unsupported (01-11)-oriented slab of 6 cation layers from the P-3m1 hexagonal polymorph of La2O3, indexed on a 3.9 × 3.9 × 6.1 Å cell, at +2% biaxial strain, bare by r²SCAN+rVV10 (remark: not checked against measurements) → effective coordination number in cation layer 1 (counted from the surface, mean of both faces) 4.8, effective coordination number in cation layer 2 (counted from the surface, mean of both faces) 5.9, effective coordination number in cation layer 3 (counted from the surface, mean of both faces) 5.8